Calculated properties

At the Quantum ESPRESSO (PBE, equivalent core) level, the H–Si(O)(O)–O–Si–Br dimer (ε = +0.5%) shows a O 1s shift of -0.13 eV and a Si 2p shift of the right atom of 1.63 eV.